Simulation summary

[r2SCAN+rVV10] Tl4Sm3ErS8 (R-3m): density of states effective mass for electrons = 1.5 m_e, conduction-band effective DOS at 300 K = 4.8e+19 cm⁻³, energy difference between the first and second conduction bands = 0.08 eV, mh* = 0.36 m_e, valence-band density-of-states effective mass = 0.38 m_e, valence band effective density of states Nv at 300 K = 6e+18 cm⁻³
[r2SCAN+rVV10] Sr2CaZnN (P4/mmm): average QTAIM charge of Sr = 1.28 e, average QTAIM charge of Ca = 1.32 e, average QTAIM charge of Zn = -1.82 e, average QTAIM charge of N = -2.06 e
[r²SCAN] MgZr4Pd (P4/mmm): 450 nm reflectance = 59 %, 550 nm reflectance = 60 %, 633 nm reflectance = 63 %, 650 nm reflectance = 63 %
[r²SCAN] ScMg2Pd2 (C2/m): stiffness matrix element C44 = 34.5 GPa, stiffness matrix element C55 = 33.9 GPa, stiffness matrix element C66 = 55.8 GPa, stiffness matrix element C15 = 16.0 GPa, stiffness matrix element C25 = -20.9 GPa, stiffness matrix element C35 = -10.1 GPa
[r2SCAN+rVV10] La5IrSb2 (Pnma): atomic volume = 31 Å3/atom
[r2SCAN+U] CuMg2Ta2O8 (C2/c): θCW = 13 K
[r²SCAN] CuAl2(P2O7)2 (P21/c): K/G = 1.24, P-wave velocity VP = 7.26 km s⁻¹, transverse wave speed cT = 4.53 km s⁻¹, mean sound velocity vm = 4.99 km s⁻¹, Debye temperature TD = 651 K, κL,min = 1.7 W/m-K
[r²SCAN] RbK3Sb2O5 (Cm): calculated smallest direct gap = 3.54 eV, calculated band gap with SOC = 3.42 eV
[r²SCAN] Zr2BeAs (P21/m): ε″ (interband, 3 eV) = 14, ε″ (interband, 5 eV) = 9.4
[r2SCAN+U] Ca2MnF6 (P42/mnm): average volume of calcium atoms by Bader partitioning = 11.9 Å³, average volume of manganese atoms by Bader partitioning = 10.3 Å³, average volume of fluorine atoms by Bader partitioning = 16.7 Å³
[r²SCAN] HfCu3 (Pmmn): N(EF) including spin-orbit coupling = 0.49 per eV per atom, cohesive energy Ec including the spin-orbit interaction = 4.56 eV per atom
[r²SCAN] SrZrP2 (R-3m): abs(CQ) for Zr = 6.80 MHz, frequency of the uppermost Zr NQR line = 2.04 MHz, principal EFG component Vzz at the P site = -0.58 ×10²¹ V/m², P quadrupolar asymmetry parameter ηQ = 0.00
[r²SCAN] Hf4C3S (R-3m): Fermi-level DOS projected onto Hf 5d orbitals (per eV per Hf atom) = 0.36, Fermi-level DOS projected onto C 2p orbitals (per eV per C atom) = 0.10, Fermi-level DOS projected onto S 3p orbitals (per eV per S atom) = 0.063
[r²SCAN] Nb2PtAu (P4/mmm): shear modulus = 91.3 GPa, E = 240 GPa, Poisson coefficient = 0.32, crystallographic density Dx = 14.4 g/cm^3, incompressibility K = 218 GPa, Ranganathan–Ostoja-Starzewski anisotropy index = 1.2
[r²SCAN] LiPaPd2As2 (P-3m1): calculated SOC-corrected minimum direct gap = 0.37 eV
[r²SCAN] ZrTiAuN (Cmcm): stiffness matrix element C11 = 324 GPa, stiffness matrix element C12 = 96.3 GPa, stiffness matrix element C13 = 141 GPa, stiffness matrix element C22 = 258 GPa, stiffness matrix element C23 = 168 GPa, stiffness matrix element C33 = 310 GPa
[r²SCAN] MgHf2Pd2 (P4/mbm): CIE 1976 lightness = 78, a* = 1, b* value = 2, C* value in CIELAB color space = 2
[r2SCAN+rVV10] RbV3Sb5 (P6/mmm): atomic volume = 26 Å3/atom
[r2SCAN+rVV10] AgOs2F12 (P-1): magnetization = 0.28 T, spin polarisation at the Fermi level = 100 %
[r2SCAN+rVV10 shifted to the HSE06 gap] strontium arsenide (Sr3As2) (I-42d): long-wavelength refractive index = 2.97, electronic part of the relative permittivity (εel) = 8.84, optical constant n at 589 nm = 3.10, optical birefringence (λ → ∞) = 0.064, optical birefringence at 589 nm = 0.084, photon energy hν at the 1 per micron onset of direct absorption = 0.54 eV
[r²SCAN] MoFe5 (F-43m): Fe–Fe nearest-neighbor distance = 2.36 Å, dNN(Mo–Fe) = 2.78 Å
[r2SCAN+U] LiCuInF6 (P42nm): number of electrons in occupied 3d states per Cu atom = 9.1, centroid of the occupied Cu 3d PDOS (E_VBM = 0) = -2.90 eV, number of electrons in occupied 5s states per In atom = 0.4, centroid of the occupied In 5s PDOS (E_VBM = 0) = -5.43 eV, number of electrons in occupied 5p states per In atom = 0.5, centroid of the occupied In 5p PDOS (E_VBM = 0) = -3.84 eV
[r2SCAN shifted to the HSE06 gap] Gd2Mo3O12 (C2/c): photon energy hν at the 1 per micron onset of direct absorption = 4.83 eV, calculated absorption onset energy minus bandgap = 0.13 eV, photon energy hν at the 10 per micron onset of direct absorption = 4.98 eV, α_dir(589 nm) = 0.00 per μm, theoretical maximum power conversion efficiency of a 0.5 μm thick solar cell from direct absorption = 0.0 %
[r2SCAN+rVV10] Y2AgAuSe4 (P-6m2): principal EFG component Vzz at the Ag site = -20.7 ×10²¹ V/m², Ag quadrupolar asymmetry parameter ηQ = 0.00, principal EFG component Vzz at the Y site = 0.95 ×10²¹ V/m², Y quadrupolar asymmetry parameter ηQ = 0.00